O on N's site next to Ti on Al's site in wurtzite AlN [P63mc] (charge +1, spin 1/2, about Cs symmetry, nucleus: Al with 4 N at 1.87 to 1.91 Å, 2.98 Å from the atom with the most spin, mean of 2 alike) was studied in PBEsol on HSE06 geometries (remark: the isotropic part lacks core polarization), where its isotropic ²⁷Al hyperfine coupling a equals 4.33 MHz and its axial ²⁷Al hyperfine coupling b (A∥ = a + 2b) equals 0.61 MHz.